silicon (100) surface in the 2×1 reconstruction with one hydrogen atom bonded to each dimer atom, surface Si atom (bonded to Si, and to 2 F and N of the adsorbate; 1.2 Å above the adsorbate-free surface's top heavy atom) beside reacted NF3 (split into FN (on Si) and 2 × F (on Si)), adsorbed at an areal density of 0.85/nm²
functional: r2SCAN+rVV10
remark: other products may be lower
length of the Si–Si bond: 2.34 Å
Si(surface)-F(adsorbate) bond distance: 1.59 Å
Si(surface)-N(adsorbate) bond distance: 1.73 Å